Simulation summary

Compound, Case, Method, Remark, Decadic logarithm of the forward rate coefficient in s⁻¹ at 200 °C, Decadic logarithm of the forward rate coefficient in s⁻¹ at 300 °C, Decadic logarithm of the forward rate coefficient in s⁻¹ at 400 °C
"elementary step RuCl2(CO)3(ads) → RuCl(CO)3(ads) + Cl(ads) on CsCl-structured RuSi(110) terminated by both Ru and Si, at N(CH3)2 precoverage of 3.1 nm⁻²", slab area 0.97 × 10⁻¹⁴ cm² per cell, harmonic transition-state theory on rev-vdW-DF2, "this method missed its lab check on clean surfaces' barriers; the surface itself rearranges; the barrier may be too high, as the path starts above the reactants' lowest state; may be too fast, as any rise to the separated fragments isn't counted", -0.5, 1.8, 3.4